{"compound": "Zn₈S₄Se₃Te", "space_group": "P3m1, trigonal", "system": "bromine-for-sulfur substitution (site 3 of 4), 1-in-12 replacement", "method": "SevenNet-l3i5 (machine-learned potential)", "substitution energy [eV]": 0.26}
{"compound": "MgAgAs-type PtTiGe", "system": "sodium-for-platinum substitution, 1-in-8 replacement", "method": "HSE06", "remark": "doubtful: it includes the strain energy of another functional's geometry", "substitution energy [eV]": 7.49}
{"compound": "Pd8GaTe2", "space_group": "P-1", "system": "In substituting for Pd (next to 8 Pd and 3 Te), 1 in 24", "method": "r²SCAN", "substitution energy [eV]": -0.11}
{"compound": "AuCu2AlS4", "space_group": "I-42m", "system": "Cd substituting for Al, 1 in 4", "method": "r²SCAN", "substitution energy [eV]": 2.17}
{"compound": "CuZr₄P", "space_group": "P4/mcc, tetragonal", "system": "boron-for-phosphorus substitution, 1-in-4 replacement", "method": "HSE06", "substitution energy [eV]": 2.24}
{"compound": "Sn₃Ge₄", "space_group": "P1̄, triclinic", "system": "thallium-for-tin substitution (site 3 of 3), 1-in-12 replacement", "method": "r²SCAN", "substitution energy [eV]": 0.76}
{"compound": "InSc₄N₃", "space_group": "P6₃/mmc, hexagonal", "system": "zirconium-for-scandium substitution (3-fold site), 1-in-24 replacement", "method": "PET-MAD-S 1.6 (machine-learned potential)", "substitution energy [eV]": 0.43}
{"compound": "ordered HfAs₀.₅P₀.₅", "space_group": "R3̄m, rhombohedral", "system": "tantalum-for-hafnium substitution, 1-in-32 replacement", "method": "r²SCAN", "substitution energy [eV]": 1.60}